crystal & space group & system & method & remark & result & lab value \\
\hline
Ca$_{3}$N$_{26}$ & P$\bar{1}$ & - & DFT (r2SCAN) & - & average volume per atom 18.3 Å^3/atom & - \\
ordered CsFeSn$_{0.125}$Si$_{1.875}$O$_{6}$ & P1 & gap: HSE06, wavelength: 589, thickness: 500 & r²SCAN+U with independent particles and HSE06's gap, at long wavelengths & - & long-wavelength refractive index (IPA) 1.62; long-wavelength birefringence in the independent-particle approximation 0.004 & - \\
PbMn13SeS13 & R3 & - & hybrid DFT (HSE06) & - & density 4.55 g/cc & - \\
Ga$_{4}$SnSb$_{2}$Se & I$\bar{4}$2m & - & r²SCAN+rVV10 & - & density 5.44 g/cc; ΔE vs. competing phases 47 meV/atom; atomization energy per atom 3.21 eV/atom & - \\
TiAl$_{12}$ & R$\bar{3}$ & (4$\bar{3}$$\bar{1}$1) facet & RPBE & - & RPBE adsorption energy of N -1.17 eV & - \\
Li$_{3}$WCu$_{3}$P$_{4}$ & P$\bar{4}$3m & - & hybrid DFT (HSE06) & - & computed minimum direct band gap 1.95 eV & - \\
AgTaO$_{3}$ (silver tantalate) & R$\bar{3}$c & - & r²SCAN+U & - & density 9.23 g/cc; ΔE vs. competing phases -1 meV/atom & AgTaO3 (perovskite type): density 9.244 g/cm³ (X-ray cell volume) \\
SiO$_{2}$ (silicon dioxide) & P6$_{2}$22 & V$_{O}^{0}$ defect & r²SCAN with the RPA's correction & - & O vacancy formation energy with RPA correction 5.74 eV & - \\
Sr$_{10}$PbBi$_{4}$HfO$_{24}$ & P$\bar{1}$ & - & DFT (r2SCAN) & - & magnetization M 0.00 μB per atom & - \\
LaYRu$_{4}$Si$_{4}$ & Cmmm & - & DFT (r2SCAN) & - & density 7.20 g/cc; ΔE vs. competing phases 11 meV/atom; atomization energy per atom 6.14 eV/atom; DOS at E$_{F}$ 0.40 per eV per atom & - \\
Cd$_{2}$ZnSe$_{3}$ & Pnma & - & r²SCAN+rVV10 & - & magnetization M 0.00 μB per atom & - \\
K$_{2}$BaO$_{2}$ & R$\bar{3}$m & (0001) facet & r²SCAN+D4 & - & ionization potential (IP) 1.28 eV & - \\
Ti3N & R-3c & - & DFT (r2SCAN) & - & average volume per atom 13.8 Å^3/atom & - \\
AlTe2 & P-3m1 & (10-11) surface & rev-vdW-DF2 & perhaps lowered by a distortion & γ$_{surf}$ 0.17 J/m2 & - \\
Bi$_{2}$MgO$_{6}$ (magnesium bismuthate) & P321 & - & hybrid DFT (HSE06) & - & computed minimum direct band gap 1.76 eV & Bi2MgO6 (P42/mnm): optical gap 1.8 eV (diffuse reflectance) \\
Sc$_{10}$C$_{5}$Sb$_{4}$HF & P$\bar{3}$m1 & - & DFT (r2SCAN) & - & heat of formation -1.07 eV/atom & - \\